an isolated pair of neutral Ba and Pt atoms, lowest electronic state found, relative to the separate atoms | scalar-relativistic CCSD(T) (remark: not checked against measurements) | interaction energy at a separation of 0.45 Å: 6357.8 eV | interaction energy at a separation of 0.5 Å: 4601.0 eV | interaction energy at a separation of 0.6 Å: 2561.0 eV | interaction energy at a separation of 0.7 Å: 1477.4 eV | interaction energy at a separation of 0.9 Å: 552.6 eV | interaction energy at a separation of 1 Å: 344.1 eV
adsorbed layer of CHC on Si-terminated CoSi2(111), 1.12 nm² cell | r²SCAN+rVV10//rev-vdW-DF2 (remark: not checked against measurements) | mean reaction energy per adsorbate for forming the adlayer from CH4(g) and H2(g), at 0.9 nm⁻²: 3.45 eV | mean reaction energy per adsorbate for forming the adlayer from CH4(g) and H2(g), at 2.7 nm⁻²: 3.46 eV | mean reaction energy per adsorbate for forming the adlayer from CH4(g) and H2(g), at 3.6 nm⁻²: 3.49 eV | mean reaction energy per adsorbate for forming the adlayer from CH4(g) and H2(g), at 4.5 nm⁻²: 3.58 eV | mean reaction energy per adsorbate for forming the adlayer from CH4(g) and H2(g), at 5.4 nm⁻²: 3.70 eV | mean reaction energy per adsorbate for forming the adlayer from CH4(g) and H2(g), at 6.3 nm⁻²: 3.75 eV
NH3/Ru(10-11), 0.93 nm² cell | harmonic free energies on RPBE//rev-vdW-DF2 (remark: rough, and ignores reactions) | thermodynamic equilibrium coverage (T = 200 °C, p = 10 Pa NH3): 0.0 per nm² | thermodynamic equilibrium coverage (T = 300 °C, p = 10 Pa NH3): 0.0 per nm² | thermodynamic equilibrium coverage (T = 400 °C, p = 10 Pa NH3): 0.0 per nm²
polar o-HfO2 with 3.12% of the cations replaced by Mg and 1.56% of the O sites left vacant as compensation, (001) film at -1% biaxial strain, one quasi-random Hf31MgO63 cell | r²SCAN (remark: not checked against measurements) | mean static dielectric constant at fixed strain: 20.5 | ε⊥ (static, normal to the film plane, fixed strain): 21.7 | tr(ε∞)/3: 4.64 | ε11^S (static, a = long axis): 18.2 | b-axis static k value at fixed strain: 21.6 | εcc(0) at fixed strain, c being the polar axis: 21.7
4H-SiC in P63mc, Sn on C's site, on the 2b site with 4 Si neighbours at a mean 1.88 Å | DD-RSH-CAM | r_min(Sn–Si), charge state q = 0: 2.28 angstrom | off-center distance of the Sn dopant, charge state 0: 0.01 angstrom
bare Mo(110), Si atom (in SiH2; bonded to 2 H, and to 4 Mo of the surface) of the adsorbed product of the step SiH2Cl* → SiH2* + Cl* (earlier: SiH2Cl2 dissociates at its bond to Cl), coverage 0.89 per nm² | r²SCAN on r²SCAN+rVV10 geometries (remark: the product may have lower forms) | atoms-in-molecules (AIM) charge on Si in the ground state: 0.69 e | net Bader charge of the core-ionized silicon atom, core-hole charge included: -0.12 e | Bader electrons gained by the adsorbate upon core-hole creation (overestimates the charge transfer): 1.21
CF2O adsorbed on Rh(211) | detailed balance with unit sticking on rev-vdW-DF2 (remark: this method missed its lab check on binding energies; some starts fell apart, so it may be short-lived) | log10(kd/s⁻¹) for desorption at 200 °C: 8.4 | log10(kd/s⁻¹) for desorption at 300 °C: 9.9 | log10(kd/s⁻¹) for desorption at 400 °C: 10.9
unmodified β-Ga2O3(010) surface, ligand transfer O* + SiF4 → O-SiF3* + F*, which hands F to a top Ga atom (originally bonded to 3 O), 1.37 nm² cell | r²SCAN+rVV10 (remark: the surface is metastable, as it has a lower form) | zero-point vibrational energy correction to the adsorption energy before reaction: 0.04 eV | difference in zero-point vibrational energy between the product and the separated reactants: 0.03 eV
MoF6 adsorbed on hydroxylated rutile SnO2(110), with 4.7 terminal OH and 4.7 bridging OH per nm², coverage 0.78 per nm², intact | rev-vdW-DF2//r²SCAN+rVV10 (remark: not checked against measurements; depends on the slab's thickness) | E_slab+ads − E_slab − E_ads,free: -0.20 eV
amorphous In-Ga-Zn oxide (In:Ga:Zn = 1:3:2), O atom (neighbours Ga at 1.82 Å (which has 4 O), Zn at 1.87 Å (4 O), Ga at 1.88 Å (3 O); 3.06 Å from the defect) at an O vacancy (charge 0; the missing O was bonded to 3 Ga; nearest metals Ga at 1.4 Å, Ga at 1.7 Å, Ga at 1.9 Å, Zn at 3.5 Å and Zn at 3.5 Å) | LAK with a full core hole on r²SCAN geometries (remark: such values missed their lab check; a learned potential made the glass) | O K-edge XANES onset shift (same atom, with defect minus without): -0.58 eV | shift of the intensity-weighted mean energy of the O K-edge absorption vs. the same atom with the defect absent: 0.11 eV
clean Si(100)-p(2×2) surface with asymmetric dimers, Si atom (in C6H15O3Si; bonded to H and 3 O) of reacted Si(OEt)4 (split into C6H15O3Si (on Si) and C2H5O (on Si)), coverage 0.85 per nm² | HSE06 ΔSCF on r²SCAN+rVV10 geometries (remark: its lab check passed, but had no case like this; other products may be lower) | Si 2p3/2 core-level binding energy (CLBE, from the surface's pre-adsorption vacuum level, aligned to one measured peak): 108.21 eV | Si 2p3/2 binding energy shift relative to the substrate peak: 3.92 eV
Sc3Ni4Si4 in Immm, r2SCAN structure, axes a < b < c | HSE06 + Boltzmann transport with a constant mean free path (remark: the same calculation in r2SCAN missed its lab check) | Hall carrier concentration nH at 295 K (from the magnitude of the mean RH): 2.13 ×10²² cm⁻³ | μH/λ at 295 K (mean free path λ in nm): 1.08 cm2/V·s